Q: What does r2SCAN give for Li2MnPuSe4 (P2/m, monoclinic)?
A: The principal EFG component V_zz at the Mn site is -0.70 ×10²¹ V/m², the EFG asymmetry (Mn) is 0.77, the magnitude of the Mn quadrupole coupling constant is 5.58 MHz and the max. NQR freq. (Mn) is 1.53 MHz.

Q: What does r²SCAN+U give for CoCrPaO6 (P-1, triclinic)?
A: The average Bader volume of Co is 9.4 Å^3, the average Bader volume of Cr is 6.9 Å^3, the average Bader volume of Pa is 15.4 Å^3 and the average Bader volume of O is 13.1 Å^3.